Computed values

Compound, Space group, Case, measured, Functional, Remark, Result
AgMnInTe3, P1, "Se substituting for Te (next to 1 Ag, 1 In and 2 Mn), 1 in 18", -, M06-SX, -, computed largest spacing between adjacent energy levels near the Fermi level 1.385 eV; computed E_gap (HOMO-LUMO) 1.385 eV; net spin magnetic moment per cell 0.000 μ_B; largest atomic spin magnetic moment 4.526 μ_B
Al₉Pd₂Ba, P6/mmm, -, -, BLYP, -, DOS within ~0.4 eV of E_F 0.357 states/eV per atom
WTi₅Ge₂Si₂(100), Cmmm, d_slab = 5.3 Å, -, r2SCAN+SOC, -, DOS within ~0.2 eV of E_F 0.909 states/eV per atom
AlGaNiRu, Pmmm, "silicon-on-aluminum substitution, 1 out of 8", -, PET-OMat-S (machine-learned potential), -, ΔE_sub 0.5 eV
Nb₂HfSnS₈, P2/m, "neutral sulfur vacancy (next to 1 Hf and 2 Nb), 24-atom cell, μ_i = μ_i(pure element)", -, r2SCAN+D3(BJ), -, E_form 2.9 eV
CuNiMo, P6̄m2, -, -, EAM (force field), -, average volume per atom 14 A^3/atom
Pt₂SrBaTe₂, Imm2, -, -, PBEsol, -, bulk elastic modulus 66 GPa
Al₂InSc₄N₇, Cm, "neutral scandium vacancy (site 4 of 4), simulation box of 42 atoms", -, LDA, "doubtful: the moment doesn't fit the electron count, so bands are partly filled on this k-mesh", net spin magnetic moment per cell 0.593 μ_B; largest atomic spin magnetic moment 0.147 μ_B
NiS2, P21/c, "sheet, 1 layer", -, HISS, -, E_vac − E_VBM 6.7 eV
Sn₂Ge₃Se₄Te(010), Cm, d_slab = 6.1 Å, -, PBEsol, -, surface energy per unit area 0.4 J/m2
CuHfSi₂(100), P4/nmm, d_slab = 3.7 Å, -, LDA, -, DOS within ~0.2 eV of E_F 0.359 states/eV per atom
Mo₂Ge₃, C2/m, -, -, PBEsol, -, DOS within ~0.2 eV of E_F 0.552 states/eV per atom
Al₇Sr₂Si, P4̄m2, "neutral aluminum vacancy (site 4 of 5), simulation box of 40 atoms", -, r2SCAN, -, DOS within ~0.4 eV of E_F 0.285 states/eV per atom
Ga₂TeS, P6₃mc, "atomically thin sheet, 1-layer", -, evGW0@r2SCAN, -, computed band gap 2.7 eV
MoNbS₄, Pmmn, -, -, r2SCAN+D3(BJ), -, ΔE_f -1.2 eV/atom
RhIr₃, C2/m, "neutral iridium vacancy (site 2 of 3), simulation box of 32 atoms", -, r2SCAN+SOC, -, DOS within ~0.4 eV of E_F 1.004 states/eV per atom
NbW3Se7Te, P3m1, "P substituting for Se (site 4 of 7), 1 in 21", -, HSE06+D3(BJ), -, DOS within ~0.4 eV of E_F 0.206 states/eV per atom
Na₂KCsTe₂(101̄0), P3̄m1, d_slab = 13.9 Å, -, mBEEF, -, conduction band minimum below the vacuum level 2.7 eV
Chevrel-phase Mo₃Se₄, -, "titanium-on-molybdenum substitution, 1 out of 12", "undoped Mo3Se4 (Chevrel phase, R-3): band gap = 0 eV (a metal, no gap)", HSE06, -, computed largest spacing between adjacent energy levels near the Fermi level 0.307 eV; computed E_gap (HOMO-LUMO) 0.307 eV
monoclinic Ga2S3, Cc, "Sb substituting for Ga (site 1 of 2), 1 in 24", undoped Ga2S3 (Cc): band gap = 3.4 eV, evGW0@PBEsol, -, computed largest spacing between adjacent energy levels near the Fermi level 2.799 eV; computed E_gap (HOMO-LUMO) 2.799 eV
GaZr₂Sb₃, P4̄m2, "neutral zirconium antisite on the antimony site (9-fold site), 24-atom cell, μ_i = μ_i(pure element)", -, optB88-vdW, doubtful: it includes the strain energy of another functional's geometry, E_form 2.5 eV
Al₁₀NiMo, R3̄, -, -, HSE06, -, DOS within ~0.4 eV of E_F 0.387 states/eV per atom
TiScSi, -, "(001) surface slab, ca. 7 Å thick, in the ordered crystal's own setting, outermost Sc sites occupied by Zr", -, HSE06, -, workfunction 3.2 eV
Hf3SnSe8, P2/m, "sheet, 1 layer", -, HSE06+D3, -, average nearest-neighbor distance 2.671 Å; thickness d from the bottommost to the topmost atom 3.136 Å; a 6.519 Å; b-axis length 7.549 Å
Cu₂GeS₃, Imm2, "phosphorus-on-sulfur substitution (next to 3 Cu and 1 Ge), 1 out of 15", -, r2SCAN+D3(BJ)-ATM, doubtful: it includes the strain energy of another functional's geometry, ΔE_sub 1.2 eV
Zr5Sb3As, P63/mcm, "Bi substituting for Sb, 1 in 12", -, mBEEF, -, DOS within ~0.4 eV of E_F 0.521 states/eV per atom
ScOsGe, P-62m, "As substituting for Ge (next to 6 Os and 3 Sc), 1 in 9", -, MS-PBEl, -, DOS within ~0.4 eV of E_F 0.335 states/eV per atom
ZnCaO₂, P3₁21, "silver-on-zinc substitution, 1 out of 9", -, B3LYP, -, computed largest spacing between adjacent energy levels near the Fermi level 2.100 eV; computed E_gap (HOMO-LUMO) 1.826 eV; net spin magnetic moment per cell 1 μ_B; largest atomic spin magnetic moment 0.330 μ_B
RhMo₅Nb₆(001), Immm, d_slab = 13.5 Å, -, PBEsol, -, surface energy per unit area 3.0 J/m2
Ru₄Al₄NiCu, P4/m, -, -, PET-OMat-S (machine-learned potential), -, stiffness matrix element C44 125.1 GPa; maximum phonon frequency at Γ (simulation cell) 365.7 1/cm; mixing energy relative to CuAl₂Ru₂ and NiAl₂Ru₂ in the P4/m structure -1.135 meV/atom; Hill-averaged Poisson ratio 0.290; isotropic aggregate V_P 6.170 km/s; v_t (polycrystal) 3.353 km/s
Mn₃TaTi₂(110), P4/mmm, d_slab = 8.4 Å, -, WC, doubtful, magnetic moment 0.6 μB/atom
In₂Ir, I4/mcm, -, -, HSE06, -, DOS within ~0.2 eV of E_F 0.386 states/eV per atom